| compound | space group | system | method | remark | result |
|---|---|---|---|---|---|
| amorphous SiO2 with 4.1 OH per nm² | - | butylsilane adsorbed, 1.45 nm² cell, gas at 10 Pa | transition-state theory on optB88-vdW//r2SCAN+rVV10 | not checked against measurements; one patch of a glass that a learned potential made; the slab has a lower form | log10 of the equilibrium site occupancy (fraction of sites) by the intact molecule at 250 °C, neglecting reactions -4.9 |
| layered hexagonal (held flat) AlN with B on 6.25% of the cation sites | - | stress-free, one quasi-random Al45B3N48 cell | r2SCAN+rVV10 | not checked against measurements | total energy relative to the wurtzite structure 264.8 meV per formula unit |
| isolated neutral Te–Hg diatomic system | - | lowest electronic state found, relative to the separated-atom limit | scalar-relativistic LDA | not checked against measurements | E$_{int}$ at R = 1.5 Å 37.19 eV; E$_{int}$ at R = 1.6 Å 23.57 eV; E$_{int}$ at R = 1.8 Å 8.754 eV; E$_{int}$ at R = 2 Å 2.436 eV; E$_{int}$ at R = 2.2 Å -0.067 eV; E$_{int}$ at R = 2.4 Å -0.846 eV |
| Ru(0001)-p(2×2)-O (θ = 1/4, hcp sites) | - | surface Ru atom (bonded to O and 9 Ru, and to Hf of the adsorbate; 1.3 Å below the adsorbate-free surface's top heavy atom) beside intact adsorbed Hf(OMe)4, adsorption density 0.99 nm⁻² | r2SCAN+rVV10 | - | r(Ru-O) 2.08 Å; Ru-Ru bond length (min) 2.50 Å; maximum Ru–Ru bond length 2.82 Å; length of the Ru-Hf bond to the adsorbed species 2.79 Å |
| 3C-silicon carbide | - | palladium substitutional on carbon | DFT-r2SCAN | - | palladium Bader net charge at a total defect charge of +2 -1.42 e; palladium Bader net charge at a total defect charge of +1 -1.39 e; palladium Bader net charge at a total defect charge of 0 -1.38 e |
| amorphous In-Zn-O with In:Zn = 1:3 | - | Zn atom (bonded to 4 O; 2.24 Å from the defect) at an O vacancy (charge 0; the missing O was bonded to 1 In and 3 Zn; nearest metals Zn at 1.7 Å, In at 1.9 Å, Zn at 1.9 Å, Zn at 2.2 Å and Zn at 3.0 Å) | LAK on r2SCAN geometries | such values missed their lab check; a learned potential made the glass; it may ionize in a larger cell | C_Q(⁶⁷Zn) 21.0 MHz |
| amorphous phase of In-Ga-Zn-O with 2:1:2 cation stoichiometry | - | In atom (bonded to 5 O at 2.06 to 2.34 Å), defect-free, melt-quenched sample 4 | HSE06 on r2SCAN geometries | such values missed their lab check, which had only other elements; a learned potential made the glass | ¹¹⁵In quadrupolar coupling constant C_Q -202 MHz |
| the aqueous cleavage of the Ge-O bond of GeH3-OH by H3PO4 | - | 3 further explicit waters, etchant at 1 mol/L, associative path | B3LYP-D4/C-PCM | this method missed its lab check | ΔG at 25 °C from the lower to the upper of the two points defining the ωB97M-V barrier 50.9 kJ/mol |
| decomposition of adsorbed Al(C$_{2}$H$_{5}$)$_{3}$Cl to adsorbed Al(C$_{2}$H$_{5}$)$_{2}$Cl and adsorbed C$_{2}$H$_{5}$ on Al/Ni-terminated NiAl(110) | - | - | optB88-vdW//rev-vdW-DF2 | this method puts whole depositions too far uphill | reaction energy relative to isolated adsorbed species, without coadsorbate interactions -0.40 eV |
| polar orthorhombic hafnium oxide | No. 29 | aluminum substitutional on hafnium, charge +1, spin 1, about C1 symmetry, nucleus: O with 3 Hf at 2.04 to 2.12 Å, 2.65 Å from the atom with the most spin | PBEsol on HSE06 geometries | a lower, rearranged state exists; the electron may be partly the host's own | ¹⁷O A$_{iso}$ -1.61 MHz; ¹⁷O anisotropic HFCC A$_{aniso}$ (A∥ = A$_{iso}$ + 2A_aniso) -5.75 MHz; ¹⁷O quadrupolar coupling constant C$_{Q}$ 0.78 MHz; spin density integrated over the atom's Voronoi cell 0.070 electrons |
| TaF$_{5}$ on an initially clean TiO$_{2}$(101) surface, anatase polymorph | - | molecularly adsorbed at 0.86 per nm² | r2SCAN+rVV10 | not checked against measurements; counts from the monomer, though the vapour can be largely dimers | electronic adsorption energy ΔE$_{ads}$, exothermic negative -2.28 eV |
| bare W(110) | - | reaction HfCp(NMe2)3 → C11H22HfN3* + H* (by C-H scission; HfCp(NMe2)3 = (cyclopentadienyl)tris(dimethylamido)hafnium) at a full inhibitor layer of butanethiol (bound by BuSH → C4H9* + S* + ½ H2; 2.7 per nm²), 1.48 nm² cell, gas at 10 Pa | transition-state theory on r2SCAN+rVV10 | not checked against measurements; an unconfirmed saddle; the inhibitors move aside, over an unknown barrier; with estimated vibrations | Arrhenius activation energy of the surface reaction starting from the adsorbed state at 250 °C 1.36 eV; log10 of the forward prefactor in s⁻¹ at 250 °C, with the adsorbed state as the initial state 8.2; log10 of the rate constant from the adsorbed state in s⁻¹ at 250 °C -4.9; log10 k$_{r}$ (reverse reaction, k$_{r}$ in s⁻¹) at 250 °C 2.5; log10 of the reactive sticking coefficient at 250 °C -16.3 |
| aluminum nitride | - | lanthanum substitutional on aluminum, neutral charge state | DFT-PBEsol | from a small supercell, whose images affect the defect strongly | smallest eigenvalue of the on-site force-constant matrix of La 19.2 eV/Å²; intermediate principal value of the onsite force-constant tensor Φ$_{ii}$ of the lanthanum atom 19.3 eV/Å²; maximum principal value of the onsite force-constant tensor Φ$_{ii}$ of the lanthanum atom 19.3 eV/Å² |
| iridium oxide | No. 136 | fluorine trapped by the iridium vacancy | PBEsol on rescaled r2SCAN geometries | not checked against measurements | log₁₀(N$_{vac}$/N$_{host}$) for a trapped F fraction of 0.5 at T = 100 °C -15.9; log₁₀(N$_{vac}$/N$_{host}$) for a trapped F fraction of 0.5 at T = 400 °C -9.0; log₁₀(N$_{vac}$/N$_{host}$) for a trapped F fraction of 0.5 at T = 800 °C -5.8 |
| monolayer HfSe2 on a polar monolayer of CuInP2Se6 | - | √3×√3 on 1×1 cells, rotated by 30°, the polar layer strained to fit, the polar layer's dipole towards HfSe2, which lies on its side with the Cu | HSE06-D3(BJ) on r2SCAN+rVV10 geometries | not checked against measurements | vacuum-to-vacuum electrostatic potential step (top minus bottom) 0.321 V |
| Ir(CH$_{2}$CHCH$_{2}$)(CO)* decomposition to Ir(CH$_{2}$CHCH$_{2}$)* + CO* on an Si-terminated IrSi(011) slab with axes labelled so that b < a < c | - | - | RPBE//rev-vdW-DF2 | the barrier may be too low, as DFT didn't follow the whole path | forward activation barrier from the adsorbed reactant 0.56 eV |
| the reaction CHCNH2* → CCNH2* + H* on Co(0001) | - | - | rev-vdW-DF2 | not checked against measurements | reaction energy relative to isolated adsorbed species, without coadsorbate interactions 0.22 eV |
| gas-phase protolysis WH2Cp2 + HI → WH2CpI + CpH | - | - | r2SCAN-D4//ωB97X-D3(BJ) | the same calculation in ωB97M-V missed its lab check on transition metals' reaction enthalpies | enthalpy of reaction at 298 K 121.1 kJ/mol |
| Cu(111) (clean surface) | - | reaction SiH4 → SiH3* + H*, surface cell area 0.88 nm², p = 10 Pa | transition-state theory on optB88-vdW//r2SCAN+rVV10 | r2SCAN+rVV10 missed its lab check on sticking probabilities; assumes that the H is carried off; the saddle may be that of another motion | log₁₀ of the net reaction rate per surface site (s⁻¹) at 150 °C, side reactions ignored 2.8; log₁₀ of the net reaction rate per surface site (s⁻¹) at 250 °C, side reactions ignored 2.7; log₁₀ of the net reaction rate per surface site (s⁻¹) at 350 °C, side reactions ignored 2.6; log₁₀ of the net reaction rate per surface site (s⁻¹) at 450 °C, side reactions ignored 2.5 |
| atomic F adsorbed on Ge(100)-(2×1), with one OH and one H on each dimer, and every OH on the same side of the row | - | coverage 0.78 per nm² | rev-vdW-DF2//r2SCAN+rVV10 | not checked against measurements; a bond of the surface opens | electronic adsorption energy ΔE$_{ads}$, exothermic negative -3.59 eV; E(adsorbate/surface) − E(surface) − ½E(F$_{2}$) -2.41 eV |
| cluster of 3 Ni atoms on a MoSe$_{2}$ monolayer | - | adsorption only, no surface reaction | r2SCAN+rVV10 | this method missed its lab check; rests on an intact structure that is metastable against reacting with the surface | energy of the heaped or upright form less the flat-lying form 0.47 eV |
| gaseous ZnH(CF3) | - | name: hydrido(trifluoromethyl)zinc | binary-encounter-Bethe (BEB) theory on Hartree-Fock orbitals with an ωB97M-V threshold | not checked against measurements | Maxwellian-averaged ionization rate coefficient at an electron temperature of 2 eV 6.2e-17 m³/s; Maxwellian-averaged ionization rate coefficient at an electron temperature of 3 eV 6.2e-16 m³/s; Maxwellian-averaged ionization rate coefficient at an electron temperature of 5 eV 5e-15 m³/s; Maxwellian-averaged ionization rate coefficient at an electron temperature of 10 eV 3.3e-14 m³/s |
| AlH(CH3)Br adsorbed on Al-terminated Al3Ta(110) | - | - | rev-vdW-DF2 | - | ZPE change on adsorption 0.03 eV; sum of net atomic Bader charges over the adsorbate -0.80 e; work function shift on adsorption at 1 adsorbate per 1.4 nm² 0.24 eV; highest-frequency harmonic mode of the adsorbate 3001 cm⁻¹ |
| Si2H6 adsorbed on Mo(110) precovered with 6.2 Br per nm² | - | 1.12 nm² cell | rev-vdW-DF2 | this method missed its lab check on clean surfaces; an adsorbed state may be short-lived; only a state on top of the layer, and a chemisorbed one may have been missed; it may split as it lands | adsorbate binding energy (negative = attractive) -0.34 eV |
| V_O in amorphous In-Zn-O (In:Zn = 1:2 at. ratio) | - | S5 (156-atom structural model) | HSE06 (relaxed in HSE06) + transition-state theory with r2SCAN prefactors | a learned potential made the glass; not checked against measurements; the highest saddle's energy is only estimated | log10 of the defect diffusivity in cm²/s, charge +2, 100 °C -15.5; log10 of the defect diffusivity in cm²/s, charge +2, 200 °C -12.6; log10 of the defect diffusivity in cm²/s, charge +2, 300 °C -10.6; log10 of the defect diffusivity in cm²/s, charge +2, 400 °C -9.3 |
| gaseous Sb(CF3)2⁺ | - | singlet, rearranged, cation of: bis(trifluoromethyl)antimony | ωB97X-D3(BJ) | - | ZPVE 0.722 eV |
| β-phase Ga$_{2}$O$_{3}$ (C2/m) doped on O sites to F/(F + O) = 1.11 at.% (6.3×10²⁰ F atoms/cm³) | - | neutral dopants periodically arranged on C$_{s}$ sites adjoining 3 Ga (including 1 tetrahedral), undoped lattice constants from r2SCAN, SOC omitted | DFT-r2SCAN | not checked against measurements; another form is close in energy, and other methods may prefer it | ΔE$_{VBM}$ (doped minus undoped, host cores aligned) -0.019 eV; retained spectral weight at the valence band maximum (VBM) 97 %; F contribution to the valence band maximum 0.0 %; ΔE$_{CBM}$ (doped minus undoped, host cores aligned) -0.059 eV; spectral weight retained by the conduction band edge 99 %; proportion of the CBM wavefunction residing on F 0.3 % |
| InGaZnO4 | P2/m | Hf on In's site next to a vacancy of Ga, Ga and Zn ordered in rows, charge -2, on the In site with 6 O at 2.15 to 2.21 Å, atom: O with 1 Ga at 1.80 Å and 2 Zn at 1.88 to 2.01 Å, 2.2 Å from the defect | PBEsol ΔSCF on r2SCAN geometries | such values missed their lab check | O 1s binding energy shift with respect to the corresponding site in the pristine bulk -1.74 eV; O 1s core-level binding energy shift relative to the average over O sites in the perfect crystal -1.48 eV |
| YAu$_{2}$ | No. 139 | - | r2SCAN with spin–orbit coupling | not checked against measurements | ħ²ω_p² (Drude, E ∥ a) 22.5 eV²; (ħω_p,c)² 23.8 eV² |
| CH$_{2}$CNH on Rh(111) | - | - | rev-vdW-DF2 | this method missed its lab check | adsorbate binding energy (negative = attractive) -2.39 eV; reaction energy to form it from the gases CH$_{4}$, NH$_{3}$ and H$_{2}$ 1.92 eV |
| 2H-tungsten disulfide | - | calcium substitutional on tungsten | r2SCAN+rVV10 with HSE06 band edges | - | zero-phonon line (ZPL) for hole capture at q = -2 0.83 eV; reorganization energy for hole capture by the q = -2 defect 0.06 eV; full width at half maximum of the emission band at 300 K for hole capture at charge -2 0.13 eV |
| amorphous In-Ga-Zn oxide (In:Ga:Zn = 3:1:2) | - | Zn atom (neighbours O at 1.83, 1.90 and 1.92 Å; nearest metal Zn at 2.83 Å; 2.49 Å from the defect) at an O vacancy (charge +2; the missing O was bonded to 2 In and 2 Zn; nearest metals Zn at 1.9 Å, In at 2.2 Å, In at 2.3 Å, Zn at 2.5 Å and In at 3.6 Å) | HSE06 on r2SCAN geometries | such values missed their lab check; a learned potential made the glass | C_Q(⁶⁷Zn) 52.3 MHz; asymmetry parameter η of the electric field gradient tensor 0.53 |